According to PBEsol, the (11-20) surface of LaAuAsH (P3m1) (10.8 Å film) has a distance between the film's outermost nuclei of 10.65 Å and a shortest distance between two atoms of 1.716 Å.
According to HSE06, the (100) surface of Na5HCl4 (I4/mmm) (3.9 Å film) has a distance between the film's outermost nuclei of 2.644 Å and a shortest distance between two atoms of 2.282 Å.
At the PBEsol level, the (100) surface of orthorhombic ScCoH3 (No. 63) (6.9 Å film) shows a distance between the film's outermost nuclei of 5.674 Å and a shortest distance between two atoms of 1.548 Å.
At the r2SCAN level, the (100) surface of tetragonal LaYBC2 (No. 107) (9.4 Å film) (remark: doubtful: the cell's symmetry or starting geometry may have kept it from a lower structure) shows a distance between the film's outermost nuclei of 7.769 Å.